DFT results

compound & case & theory & remark & stable charge across the gap of amorphous InGaZnO4 [e] \\
\hline
an O vacancy near the interface of amorphous SiO2 on amorphous InGaZnO4 & 1.5 Å into the amorphous SiO2 from interface 2, at a site bonded to 2 Si & TASK & one site in one model; shallow levels aren't counted; includes a wider rearrangement of the stack & 2 \\